At the LDA level, triclinic Ca2H4MgO10Sb2 (P-1) (remark: doubtful) shows an orientationally averaged effective hole mass (harmonic average) of 4.375 mₑ.
At the revPBE level, wurtzite GaAs (P63mc) (-2.25% uniaxial strain along [11-20]) shows a lowest zone-centre optic mode frequency (negative when imaginary) of 57.38 cm^-1.